Calculations on one impact of a neutral 25 eV Ar atom on bare Si(100), with buckled dimers (p(2×2)) (incident at 30° from the normal, on a line that passes 0.69 Å from Si at the top and 1.27 Å from Si 1.4 Å below the top, slab at 0 K) with r2SCAN molecular dynamics (remark: not checked against measurements; one trajectory, not a mean) yield a kinetic energy of the reflected Ar of 1.66 eV, a share of its energy that the reflected Ar keeps of 6.6 %, an exit angle of the reflected Ar (from the normal) of 36 degrees and a scattering angle of the reflected Ar (from its incident direction) of 125 degrees.